Calculated properties

Q: What does ωB97X-D3(BJ) give for gaseous SnBrI3⁺ (doublet, cation of: bromotriiodotin)?
A: The Hirshfeld atomic charge of Sn is 0.41 e, the Hirshfeld atomic charge of Br is 0.00 e, the lowest net atomic charge on I from Hirshfeld population analysis is 0.12 e, the highest Hirshfeld charge on any I atom is 0.23 e, the Hirshfeld spin population ρ_spin(Sn) is 0.01 and the Hirshfeld spin population ρ_spin(Br) is 0.00.

Task: estimate the ωB97X-D3(BJ) result for gaseous Sn(NEtMe)4⁺ (doublet, cation of: tetrakis(ethylmethylamido)tin).
Answer: Hirshfeld atomic charge of Sn 0.68 e, least positive Hirshfeld charge on one ethylmethylamido ligand -0.03 e, most positive Hirshfeld charge on one ethylmethylamido ligand 0.41 e, Hirshfeld spin population ρ_spin(Sn) 0.02, lowest Hirshfeld spin population on one ethylmethylamido ligand 0.00 and highest Hirshfeld spin population on one ethylmethylamido ligand 0.96

Q: What does ωB97X-D3(BJ) give for gaseous SnMe3(OiPr)⁻ (doublet, anion of: isopropoxotrimethyltin) (remark: the ion is at best metastable)?
A: The Hirshfeld atomic charge of Sn is 0.30 e, the Hirshfeld charge q of the least positively charged methyl ligand is -0.30 e, the most positive Hirshfeld charge of an individual coordinated methyl group is -0.25 e, the net Hirshfeld charge on the OiPr ligand is -0.50 e, the Hirshfeld spin population ρ_spin(Sn) is 0.53 and the lowest Hirshfeld spin population among the CH3 ligands is 0.02.

Q: What does ωB97X-D3(BJ) give for gaseous Sn(tBu)(NMe2)2⁺ (singlet, cation of: (tert-butyl)bis(dimethylamido)tin)?
A: The Hirshfeld atomic charge of Sn is 0.74 e, the Hirshfeld charge q(tBu) is 0.20 e and the Hirshfeld charge per dimethylamido ligand is 0.03 e.

Task: estimate the ωB97X-D3(BJ) result for gaseous SnHMe⁻ (doublet, anion of: hydrido(methyl)tin).
Answer: Hirshfeld atomic charge of Sn -0.45 e, Hirshfeld net atomic charge of the lone H substituent at the central Sn -0.20 e, charge on the methyl ligand from Hirshfeld population analysis -0.34 e, Hirshfeld spin population ρ_spin(Sn) 0.91, spin population (Hirshfeld) of the terminal hydrogen attached to the central tin 0.02 and CH3 spin population (Hirshfeld) 0.07

Task: estimate the ωB97X-D3(BJ) result for gaseous SnMe3(OH)⁻ (doublet, anion of: hydroxotrimethyltin) (remark: the ion is at best metastable).
Answer: Hirshfeld atomic charge of Sn 0.23 e, Hirshfeld charge q of the least positively charged methyl ligand -0.30 e, most positive Hirshfeld charge of an individual coordinated methyl group -0.26 e, total Hirshfeld charge on the hydroxido ligand -0.41 e, Hirshfeld spin population ρ_spin(Sn) 0.54 and lowest Hirshfeld spin population among the CH3 ligands 0.02

Q: What does ωB97X-D3(BJ) give for gaseous SnMe2(tBu) (name: (tert-butyl)dimethyltin)?
A: The Hirshfeld atomic charge of Sn is 0.34 e, the stockholder (Hirshfeld) charge on each methyl ligand is -0.13 e, the Hirshfeld charge q(tBu) is -0.08 e, the Hirshfeld spin population ρ_spin(Sn) is 0.71, the Hirshfeld spin population of each methyl group bound to the central atom is 0.08 and the Hirshfeld spin population on the tert-butyl ligand is 0.13.

Task: estimate the ωB97X-D3(BJ) result for gaseous SnBr4⁻ (doublet, anion of: tin tetrabromide).
Answer: Hirshfeld atomic charge of Sn 0.29 e, lowest net atomic charge on Br from Hirshfeld population analysis -0.35 e, highest Hirshfeld charge on any Br atom -0.29 e, Hirshfeld spin population ρ_spin(Sn) 0.32, lowest Hirshfeld spin population on a single Br atom 0.10 and maximum Hirshfeld spin population on a single Br atom 0.24